Task: estimate the ωB97M-V/SMD//B3LYP-D4 result for the first activated complex in the rupture of the Ge-O bond of the SiGe model cluster GeH₂(SiH₃)-OH by H2O in aqueous medium (3 further explicit waters, in pure water, associative path; at this point: Ge-O forms and 2 H transfers).
Answer: Wiberg bond order (WBO) of the germanium–oxygen bond to the leaving group 0.39, IAO charge on the central Ge atom 0.61 e, intrinsic atomic orbital (IAO) charge of the departing oxygen -0.72 e and WBI of the forming Ge–O bond 0.29

Q: What does ωB97M-V/SMD//B3LYP-D4 give for the second transition state in the aqueous cleavage of the Ge-O bond of Ge(OH)3-OSiH3 (a cluster model of SiGe's oxide) by OH⁻ (no further explicit waters, etchant at 1 mol/L, associative path; at this point: Ge-O breaks)?
A: The Wiberg bond order (WBO) of the germanium–oxygen bond to the leaving group is 0.12, the IAO charge on the central Ge atom is 1.75 e and the intrinsic atomic orbital (IAO) charge of the departing oxygen is -1.12 e.

Q: What does ωB97M-V/SMD//B3LYP-D4 give for the first TS in the Ge-O bond-breaking reaction of OH⁻(aq) with the GeO₂ model cluster Ge(OH)₃-OGe(OH)₃ (1 further explicit water, etchant at 1 mol/L, associative path; at this point: Ge-O forms and H transfer)?
A: The Wiberg bond order (WBO) of the germanium–oxygen bond to the leaving group is 0.69, the IAO charge on the central Ge atom is 1.71 e, the intrinsic atomic orbital (IAO) charge of the departing oxygen is -0.96 e and the WBI of the forming Ge–O bond is 0.37.

Q: What does ωB97M-V/SMD//B3LYP-D4 give for TS2 for H₃O⁺-promoted hydrolytic cleavage of the Ge–O bond of Ge(OH)₃–OGe(OH)₃, a cluster model of GeO₂, in water (6 further explicit waters, etchant at 1 mol/L, associative path; at this point: H transfer)?
A: The Wiberg bond order (WBO) of the germanium–oxygen bond to the leaving group is 0.52, the IAO charge on the central Ge atom is 1.75 e and the intrinsic atomic orbital (IAO) charge of the departing oxygen is -0.85 e.